Calculated properties

Sc15CmO24 in R-3 | DFT-r2SCAN (remark: the magnetic order is undecided) | largest atomic moment 6.30 μB | magnetisation 0.17 T | lead of parallel spins over the best other order 0.0 meV per magnetic atom